Simulation summary

r²SCAN run on HfSSe [No. 156], 0.5 GPa finished: calculated lowest direct bandgap = 1.869 eV